- triclinic C<sub>8</sub>H<sub>9</sub>BrN<sub>2</sub>O<sub>4</sub> (P-1): r2SCAN+rVV10 CBM effective mass 18.00 mₑ
- rhombohedral Y<sub>3</sub>BiRu<sub>4</sub>O<sub>14</sub> (R-3m): r²SCAN mean Bader basin volume V<sub>Bader</sub> of Y 12.1 Å^3, mean Bader basin volume V<sub>Bader</sub> of Bi 16.1 Å^3, mean Bader basin volume V<sub>Bader</sub> of Ru 11.1 Å^3, mean Bader basin volume V<sub>Bader</sub> of O 12.0 Å^3
- UGa2KCl8 (P2/m): r2SCAN+rVV10 energy above the convex hull 213 meV per atom, crystal binding energy relative to isolated atoms 3.58 eV atom⁻¹, ρ 3.04 g/cm³, spin-orbit-corrected formation energy per atom -1.633 eV atom⁻¹
- rhombohedral La<sub>2</sub>ZnPtO<sub>6</sub> (R-3): r²SCAN band-gap shift per unit pressure 20.9 meV/GPa, theoretical hydrostatic deformation potential of the gap (dE_g/dlnV) -3.56 eV, theoretical slope of the minimum direct gap vs. ln(V/V<sub>0</sub>) -3.56 eV, inverse volume compressibility 170 GPa
- monoclinic TiNbAu (P2<sub>1</sub>/m): r²SCAN magnitude of C<sub>Q</sub>(Nb) 57.3 MHz, highest-frequency Nb NQR line 9.50 MHz
- trigonal ThSiBr (P-3m1): r2SCAN+rVV10 minimum Si–Si interatomic distance 2.38 Å, Th–Si nearest-neighbor distance 3.02 Å, Th–Br nearest-neighbor distance 3.13 Å
- tetragonal Ba<sub>2</sub>Rh<sub>3</sub>IrGe<sub>4</sub> (P-4m2): r²SCAN plasma frequency ω<sub>p</sub> 3.09 eV, √⟨v_F²⟩ 5.98 ×10⁵ m/s, ρλ 32.5 ×10⁻¹⁶ Ω m², lowest plasma frequency ω<sub>p</sub> 2.62 eV, maximum plasma energy ħω_p 3.86 eV, resistivity × MFP along the best axis 24.4 ×10⁻¹⁶ Ω m²
- monoclinic Bi<sub>14</sub>O<sub>20</sub>(SO<sub>4</sub>) (Cm): r2SCAN shifted to the HSE06 gap static refractive index n(0) 2.23, high-frequency dielectric constant ε<sub>∞</sub> 4.99, index of refraction at 589 nm 2.32, Δn (long-wavelength limit) 0.016, Δn at 589 nm 0.018, V<sub>d</sub> 20
- SrCa2LaS4 (P2/m): r²SCAN zz component of the Sr electric-field-gradient tensor in its principal axis system -0.81 ×10²¹ V/m², electric field gradient asymmetry η at the strontium nucleus 0.02, magnitude of C<sub>Q</sub>(Sr) 5.96 MHz, highest-frequency Sr NQR line 0.994 MHz, zz component of the La electric-field-gradient tensor in its principal axis system -1.76 ×10²¹ V/m², electric field gradient asymmetry η at the lanthanum nucleus 0.27
- orthorhombic Mg<sub>14</sub>ZnAl (Amm2): r²SCAN Mg–Al nearest-neighbor distance 3.00 Å, Mg–Zn nearest-neighbor distance 3.00 Å, minimum Mg–Mg interatomic distance 3.04 Å
- YMnO3 (P21/c): r2SCAN+U electron effective mass in a direction tilted 4 degrees from the c axis 1.1 mₑ, effective electron mass at 4° to the a* axis 3.7 mₑ, m<sub>e</sub>*[010] 5.2 mₑ
- rhombohedral Fe<sub>3</sub>AlGe (R-3m): r²SCAN magnetic moment 0.00 μ_B/atom
- monoclinic C<sub>12</sub>H<sub>11</sub>ClN<sub>2</sub>O (P2<sub>1</sub>): r2SCAN+rVV10 energy offset between the first and second valence bands 0.01 eV
- C21H21NO (P1): r2SCAN+rVV10 effective electron mass at 6° to the a* axis 3.0 mₑ, electron effective mass in a direction tilted 6 degrees from the c axis 10 mₑ, effective electron mass at 6° to the b* axis 20 mₑ
- NbFeGe (Pnma): r²SCAN Fe–Ge nearest-neighbor distance 2.44 Å, Nb–Ge nearest-neighbor distance 2.64 Å
- GeCl3F (Cmc21): r2SCAN+rVV10 energy above the convex hull 24 meV per atom, crystal binding energy relative to isolated atoms 3.26 eV atom⁻¹, ρ 2.47 g/cm³
- rhombohedral V<sub>2</sub>RuC (R-3m): r²SCAN plasma frequency ω<sub>p</sub> 5.27 eV, √⟨v_F²⟩ 4.16 ×10⁵ m/s, ρλ 8.00 ×10⁻¹⁶ Ω m², lowest plasma frequency ω<sub>p</sub> 3.56 eV, maximum plasma energy ħω_p 5.95 eV, resistivity × MFP along the best axis 6.55 ×10⁻¹⁶ Ω m²
- monoclinic FeVO<sub>3</sub> (P2<sub>1</sub>/c): r2SCAN+U energy above the convex hull 34 meV per atom, ρ 4.81 g/cm³
- tetragonal La<sub>2</sub>FeIr<sub>3</sub>P<sub>4</sub> (P-4m2): r²SCAN formation enthalpy -1.07 eV atom⁻¹
- monoclinic Ca<sub>3</sub>AuSi<sub>3</sub> (C2/m): r²SCAN mean Bader effective charge Q<sub>B</sub> of Ca 1.38 e, mean Bader effective charge Q<sub>B</sub> of Au -1.28 e, mean Bader effective charge Q<sub>B</sub> of Si -0.95 e
- monoclinic ZnSn<sub>2</sub>As<sub>3</sub> (Cc): r2SCAN+rVV10 Zn–As nearest-neighbor distance 2.47 Å, Sn–As nearest-neighbor distance 2.63 Å
- Nb2VPt (P42/mmc): r²SCAN G 98.7 GPa, Young's modulus 254 GPa, Poisson's ratio 0.29, ρ 10.9 g/cm³, inverse volume compressibility 201 GPa, Ranganathan–Ostoja-Starzewski anisotropy index 0.43
- FeTlO3 (Pnma): r2SCAN+U shifted to the HSE06 gap static refractive index n(0) 2.54, high-frequency dielectric constant ε<sub>∞</sub> 6.45, index of refraction at 589 nm 2.82, Δn (long-wavelength limit) 0.074, Δn at 589 nm 0.041, direct-transition absorption onset at α = 1 × 10⁴ cm⁻¹ 2.27 eV
- tetragonal SrY<sub>2</sub>In<sub>2</sub> (P4/mbm): r²SCAN worst-axis ρ<sub>0λ</sub> 58.3 ×10⁻¹⁶ Ω m², spin polarization of the current -18 %